First-principles data

triclinic HfNiZn11 (P-1, No. 2) was studied in HISS, where its density of states within about 0.4 eV of the Fermi energy equals 0.223 states/eV per atom.
Within HSE06, a neutral W vacancy (site 2 of 2) in hexagonal NbW3S6Se2 (P-6m2, No. 187) (calculated in a cell of 36 atoms) is found to have a density of states within about 0.4 eV of the Fermi energy of 0.193 states/eV per atom.
orthorhombic Mo12Ir2PtAl (Pmm2, No. 25) was studied in MS-PBEl, where its density of states within about 0.4 eV of the Fermi energy equals 0.868 states/eV per atom.
Within PBEsol, trigonal LiBa3Ru2O9 (P-3m1, No. 164) is found to have a density of states within about 0.4 eV of the Fermi energy of 0.600 states/eV per atom.